Simulation summary

AlMg3 [#225] was studied in MACE-MPA-0 (machine-learned potential), where its volume equals 21.0 Å³ per atom.
Cr2TiSiC4 [#156] was studied in TPSS (remark: doubtful: the average over energy may be far from the value at the Fermi level itself, and can even change the other way), where its density of states within about 0.2 eV of the Fermi level equals 0.394 states/eV per atom.
Within DFT (r2SCAN), Ag2ZnSiO4 [I-42m] is found to have a formation energy of -1.58 eV per atom.
Ga2CdTe4 [#111] was studied in hybrid DFT (HSE06), where its calculated band gap equals 1.36 eV.
Mg3ZnTe4 [Cm] was studied in DFT (r2SCAN), where its formation energy equals -0.92 eV per atom.
GaZnAu2Pb [#156] was studied in vdW-DF2 (remark: doubtful: it relaxed to a cell whose proportions differ from the given one's by over 8%), where its formation energy equals -0.12 eV per atom.
Within DFT (PBEsol), TiHfMg2O6 [#146] is found to have a volume of 10.8 Å³ per atom.
Within DFT (r2SCAN), Sn6Cu3NiCo2 [#148] is found to have a lowest optical phonon at the zone centre (negative if imaginary) of 82.62 cm⁻¹.
Hg3CdTe4 [#121] (at 2 GPa) was studied in Stillinger-Weber (force field), where its volume equals 32.3 Å³ per atom.
Sc2TiNbO7 [Cm] was studied in hybrid DFT (HSE06), where its volume equals 13.4 Å³ per atom.
Within DFT (r2SCAN), PbCd2S3 [Imm2] is found to have a static dielectric constant of 10.7.
Within LDA+U, TiSiO4 [#65] is found to have a hole mass (harmonic mean over directions) of 1.713 m_e.
Within hybrid DFT (HSE06), AuRb [#225] is found to have a calculated smallest direct gap of 2.767 eV.
Within DFT (PBEsol), Ga2NAs [R3m] (at 6 GPa) is found to have a density of states within about 0.2 eV of the Fermi level of 0.140 states/eV per atom, a resistivity times mean free path, ρλ (mean over directions) of 41.33 10⁻¹⁶ Ω m² and a resistivity times mean free path, ρλ (in the basal plane) of 33.50 10⁻¹⁶ Ω m².
GaCo2Ge [#225] (+4.5% biaxial strain in the (001) plane, other dimensions held) was studied in hybrid DFT (HSE06), where its density of states within about 0.2 eV of the Fermi level equals 0.299 states/eV per atom, its spin polarisation near the Fermi level equals -35.25 %, its largest spin moment on one atom equals 1.206 μB, its energy relative to the unstrained cell equals 49.11 meV/atom and its mean in-plane stress, positive in tension equals 12.15 GPa.
YK2RbI6 [#148] was studied in DFT (PBEsol), where its transverse speed of sound in a polycrystal equals 1.003 km/s and its elastic Debye temperature equals 92.33 K.